Calculated properties

- NaMg2InSe4 (Ama2): B3PW91 energy at which optical absorption first reaches 10 per micrometre 3.807 eV, 589 nm reflectivity 14.44 %, 589 nm refractive index 2.226, Im(ñ) at 589 nm 0.000, 193 nm refractive index 2.645, Im(ñ) at 193 nm 1.244
- Ru2Mo4NbTi (10-10) surface (No. 166), 5.1 Å thick layer: PET-OMAD-S (machine-learned potential) γ_surf 2.47 J/m²
- AlInS2 (No. 12), sulfur-site chlorine (Cl(S)) (2-fold site), 1 of 16 replaced: DFT-LDA (remark: doubtful: it includes the strain energy of another functional's geometry) substitutional energy -0.39 eV
- Ag4Au5 (100) surface (No. 139), 13.0 Å thick layer: HSE06 hybrid DFT work function φ 4.57 eV
- InPd3La2Si4 (No. 115), neutral indium-on-silicon antisite defect (In(Si)) (site 2 of 3), vs. pure elements, 30 atoms/cell: r2SCAN meta-GGA energy of formation 0.60 eV
- NiSrTeO6 (11-20) surface (No. 149), 5.0 Å thick layer: HISS maximum atom-resolved spin moment 0.886 μB
- AgAlS2 (P3m1), Mo substituting for Ag, 1 in 9: DFT-LDA total magnetic moment per cell 5.004 μB, maximum atom-resolved spin moment 3.077 μB
- Al5NiPdSr (100) surface (No. 44), 10.1 Å thick layer: HSE06 hybrid DFT (remark: doubtful: it includes the strain energy of another functional's geometry) γ_surf 1.36 J/m²
- Ga4B3P7 (Cm), neutral P vacancy (site 5 of 7), 42-atom cell: PBEsol+D3 (remark: doubtful: the moment doesn't fit the electron count, so bands are partly filled on this k-mesh) total magnetic moment per cell 0.873 μB, maximum atom-resolved spin moment 0.101 μB
- Ti2CuO5 (No. 15), neutral interstitial titanium (Ti(i)), 32 atoms per supercell: HLE16 total magnetic moment per cell 0.001 μB, maximum atom-resolved spin moment 0.001 μB
- OsCs2O2F4 (010) surface (No. 12), 12.6 Å thick layer: r2SCAN meta-GGA EA 3.96 eV
- MnSrSi (100) surface (No. 129), 5.9 Å thick layer: PBEsol+DMFT largest long-lived d-shell local moment in the paramagnetic state 2.416 μB, instantaneous d-shell moment (maximum over sites) 2.861 μB
- Co2SiGe (No. 8): r2SCAN+rVV10 density of states within about 0.4 eV of the Fermi energy 0.571 states/eV per atom
- Ga2CoHf6 (No. 189): PBEsol+DMFT largest long-lived d-shell local moment in the paramagnetic state 0.083 μB, instantaneous d-shell moment (maximum over sites) 1.434 μB
- Co6TaTi5 (No. 65): MACE-MPA-0 (machine-learned potential) heat of formation -0.33 eV atom⁻¹
- CoGd2BaO5 (No. 71), cobalt-site manganese (Mn(Co)), 1 of 4 replaced: HSE06 hybrid DFT total magnetic moment per cell 68 μB, maximum atom-resolved spin moment 6.932 μB
- AuPt3Sr2Si4 (No. 115), gold-site lithium (Li(Au)), 1 of 4 replaced: r2SCAN+rVV10 substitutional energy -0.04 eV
- Cu2O3 (Fdd2), (010) surface, 11.9 Å film: LDA+U calculated minimum direct band gap 0.278 eV
- Ga2Co5Mn (100) surface (No. 139), 8.0 Å thick layer: DFT (PBEsol) density of states within about 0.2 eV of the Fermi energy 0.889 states/eV per atom, spin polarization ratio near the Fermi energy -30.63 %, maximum atom-resolved spin moment 3.419 μB
- Hf3Fe2Si4 (No. 12): r2SCAN meta-GGA density of states within about 0.4 eV of the Fermi energy 0.466 states/eV per atom
- TaNb7As2P6 (Cm), neutral P vacancy (site 1 of 6), 32-atom cell, from the pure elements: r2SCAN+SOC (remark: doubtful: it includes the strain energy of another functional's geometry) energy of formation 4.44 eV
- Zn4PtLa5 (110) surface (No. 123), 10.5 Å thick layer: r2SCAN meta-GGA mean nearest-neighbour distance 3.068 Å, vertical distance between the film's topmost and bottommost nuclei 8.096 Å, closest atom–atom distance 2.945 Å
- Pd2Ta (100) surface (No. 71), 7.1 Å thick layer: HSE06 hybrid DFT (remark: doubtful: it includes the strain energy of another functional's geometry) γ_surf 2.31 J/m²
- Pd3CuIr4 (No. 21): HSE06 hybrid DFT density of states within about 0.4 eV of the Fermi energy 0.612 states/eV per atom, polycrystalline shear modulus in the Voigt-Reuss-Hill approximation 122.0 GPa, Young's modulus E in the Hill approximation 320.1 GPa, highest Gamma-point phonon wavenumber of the calculated cell 251.2 1/cm, formation energy referenced to the I41/amd phases of IrCu and IrPd -31.30 meV/atom, ν_VRH 0.312